[optB88-vdW//r2SCAN+rVV10] amorphous MoO3 with 4.1 OH/nm² (model of the native oxide on Mo), reaction [C6H6N]* + MoO2Cl2 → Cl* + [C6H6N]MoO2Cl at a full inhibitor layer of aniline (bound by aniline + OH* → C6H6N* + H2O; 2.7 per nm²), 1.46 nm² supercell (remark: not checked against measurements; one patch of a glass that a learned potential made): reaction energy (from the separated reactants to the adsorbed products) = -0.68 eV, reaction energy (from the separated reactants to the separated products) = 0.49 eV
[r2SCAN+rVV10] hydrogenated amorphous silicon carbonitride (SiCN:H) with 21% H (modelled as Si46N32C26H28), reaction Si-C + HF → Si-F + H-C of one molecule with one Si-C bond, at one 1.91 Å bond picked for a low product, with the attacked Si bonded to 2 N and 2 C, and the leaving C to 1 H and 3 Si at angles of 84°, 114° and 122° to the bond (remark: this method missed its lab check on reaction energies; the glass is a bond-switching model; this glass's gap and easiest reactions may be those of defects): reaction energy (from the free gas and the empty glass, negative if favourable) = -2.38 eV
[RPBE//r2SCAN+rVV10] otherwise H-terminated Si(001)-(2×1), reaction SiH2* → Si* + H2(g) (elimination from an adsorbed fragment; the group's H leaves with one of its own H atoms) bridging the two atoms of one dimer (Si and Si), 2.36 nm² surface cell (remark: not checked against measurements): reaction energy (to the separated products) = 1.39 eV, reaction energy (to the adsorbed products, before desorption) = 1.41 eV, desorption energy of the gaseous product = -0.02 eV
[rev-vdW-DF2] H atom transfer from adsorbed CH4 to the Al-terminated Al3Ta(110) surface, leaving CH3* (remark: not checked against measurements): reaction energy (each species adsorbed separately) = 0.53 eV